Crystal  Space group  Method  Result
Ni₃PtGa₄  R3, rhombohedral  r2SCAN meta-GGA  incompressibility 169 GPa
Cs₈HfMo₆O₂₄  C2/m, monoclinic  r2SCAN meta-GGA  C11 42.3 GPa; C12 10.9 GPa; C13 20.7 GPa; C22 44.3 GPa; C23 17.7 GPa; C33 40.8 GPa